Calculated properties

gaseous NiO2, name: nickel dioxide | CCSD(T)//ωB97X-D3(BJ) (remark: a large triples correction; a ground state's spin is unsure) | EA_adiab: 3.66 eV
gaseous Hf(SiH3)(NMe2)2, name: bis(dimethylamido)(silyl)hafnium | ωB97M-V//ωB97X-D3(BJ) (remark: not checked against measurements; a ground state's spin is unsure; spin-contaminated) | EA_adiab: 0.37 eV